With r2SCAN+rVV10, we obtain for silicon (110), monolayer hydrogen-terminated (one H per top Si atom), after 0.8 H per nm² are replaced by fluorine (1.25 nm² cell) (remark: from a provisional projection) an arithmetic mean of the F-Si ICOHP over added F atoms bonded to 1 Si of -7.85 eV and a mean BO(F–Si) by ICOBI, added F bonded to 1 Si of 0.64.
Calculations on initially clean NiSi(010) (Pnma setting, b the shortest axis) after adsorption of 10.6 F/nm² (1.13 nm² cell) with r2SCAN+rVV10 (remark: a rebuilt layer, which a real surface needn't reach; from a provisional projection; the starting surface has a lower form) yield an arithmetic mean of the F-Si ICOHP over added F atoms bonded to 1 Si of -8.32 eV and a mean BO(F–Si) by ICOBI, added F bonded to 1 Si of 0.65.
Calculations on a rearranged form of amorphous SiO2 with F, after adsorbing 4.1 HF per nm² (1.45 nm² cell) with r2SCAN+rVV10 (remark: a rebuilt layer, which a real surface needn't reach; from a provisional projection; one patch of a glass that a learned potential made) yield an arithmetic mean of the F-Si ICOHP over added F atoms bonded to 1 Si of -9.09 eV and a mean BO(F–Si) by ICOBI, added F bonded to 1 Si of 0.68.
With r2SCAN+rVV10, we obtain for β-Si3N4(0001) carrying OH at 6.0 per nm² and NH at 6.0 per nm², with 2.0 OH per nm² converted to F (1.50 nm² cell) (remark: from a provisional projection; the starting surface has a lower form) an arithmetic mean of the F-Si ICOHP over added F atoms bonded to 1 Si of -8.77 eV and a mean BO(F–Si) by ICOBI, added F bonded to 1 Si of 0.64.